Formula & Functional & Elastic shear modulus [GPa] & E [GPa] & Poisson's ratio (μ) & ρ [g cm⁻³] & Hydrostatic bulk modulus [GPa] & Elastic anisotropy index Aᵁ & experiment \\
\hline
cubic potassium tantalate & r2SCAN & 135 & 334 & 0.23 & 7.01 & 209 & 0.39 & shear modulus = 124 GPa, Young's modulus = 316 GPa, Poisson's ratio = 0.27, density = 6.97 g/cm³ (perovskite), bulk modulus = 230 GPa \\